First-principles data

Task: estimate the DFT (r2SCAN) result for Sc3TiN4 (Cmmm).
Answer: absolute reflectance anisotropy between polarizations at 633 nm 2 points, avg. imaginary dielectric constant from band-to-band transitions (800–2500 nm) 1.0, spectrally averaged (700–1350 nm) volume-normalised absorption of a small nanosphere in water 24.4 μm² per μm³ and spectrally averaged (400–700 nm) volume-normalised absorption of a small nanosphere in water 6.7 μm² per μm³

Task: estimate the r²SCAN+rVV10 result for hexagonal dysprosium indate.
Answer: low-frequency dielectric constant 12

Q: What does isotropic Eliashberg theory in r²SCAN give for Ba3Ga2Al3 (P63/mmc)?
A: The T_c obtained from the isotropic Eliashberg equations with the r²SCAN functional is 1.9 K.

Q: What does Boltzmann equation in r²SCAN+rVV10 give for W3Se5S (C2/m) (temperature: 300)?
A: The Tr(κ_L)/3 at room temperature from DFT (r2SCAN) and the Boltzmann transport equation is 39.36 W/m-K, the lattice contribution to the thermal conductivity along the least conducting axis at room temperature, calculated by solving the BTE with the r²SCAN functional is 2.53 W/m-K, the anisotropy factor κ_lat(max)/κ_lat(min) at room temperature from the BTE with the r2SCAN meta-GGA is 23.19, the mean relative phonon linewidth at room temperature (BTE, r2SCAN) is 0.21 % and the fraction of the phonon thermal conductivity carried by interband tunneling at room temperature (r2SCAN BTE) is 0.33 %.

Task: estimate the DFT (r2SCAN) result for the (110) surface of SrLu2O4 (Cmcm).
Answer: specific surface energy 1.3 J m⁻²

Task: estimate the r²SCANh result for Ag2Ga2Se3S (C2).
Answer: theoretical minimum direct band gap 1.68 eV, theoretical electronic band gap E_g with SOC included 1.65 eV, mass density 5.43 g cm⁻³ and formation energy ΔE_cp relative to the most competing phases 2 meV/atom

Q: What does DFT (r2SCAN) give for Sm3Co6Sn5 (Immm)?
A: The incompressibility is 93 GPa.

Task: estimate the r²SCAN+DMFT at 600 K with a fixed double counting result for Nd2Fe15Co2 (R-3m).
Answer: sensitivity of the electrical resistivity to a factor-of-ten decrease in the assumed scattering rate 6 % and electronic contribution to the thermal conductivity of the paramagnetic phase at 600 K (DMFT) 13.8 W/m-K

Task: estimate the hybrid DFT (HSE06) result for samarium dititanate (Fd-3m) (remark: 4f levels left out).
Answer: theoretical bandgap 4.5 eV
As measured, it has an optical gap of 3.8 eV (pyrochlore, powder, 298 K, direct, UV-visible absorption Tauc plot).

Task: estimate the r²SCAN+rVV10 result for AlSiTe (R-3m).
Answer: κ_lat along the a axis at room temperature from the phonon Boltzmann equation in r2SCAN 31.46 W/m-K, component of the lattice thermal conductivity tensor along b at room temperature (DFT-r2SCAN, BTE) 31.46 W/m-K, lattice thermal conductivity along [001] at room temperature obtained by solving the BTE with r2SCAN force constants 2.20 W/m-K, κ-weighted median phonon MFP (r2SCAN, BTE, 300 K) 98.4 nm, directionally averaged lattice thermal conductivity κ_l at room temperature for a monoisotopic composition (Peierls–Boltzmann equation, r2SCAN) 24.31 W/m-K and four-phonon scattering fraction for heat-carrying modes at room temperature from the Boltzmann transport equation with r2SCAN 8.3 %

Q: What does DFT (r2SCAN) give for a (111)-oriented SrDy2O4 surface (Fd-3m) (remark: perhaps lowered by a distortion)?
A: The specific surface energy is 1.4 J m⁻².

Task: estimate the DFT (r2SCAN) result for Ta4GaC3 (P63/mmc).
Answer: G 158 GPa and E-modulus 392 GPa